DFT results

a-GaZnO (Ga:Zn = 1:1), O atom (bonded to 1 Ga and 2 Zn; 3.44 Å from the defect) at an O vacancy (charge +2; the missing O was bonded to 2 Ga and 1 Zn; nearest metals Zn at 2.5 Å, Ga at 2.9 Å, Ga at 2.9 Å, Zn at 2.9 Å and Ga at 3.1 Å) / r²SCAN (remark: such values missed their lab check; a learned potential made the glass; includes a lasting rearrangement of the glass) / C_Q (e²qQ/h) of ¹⁷O 5.29 MHz / quadrupolar asymmetry parameter ηQ 0.85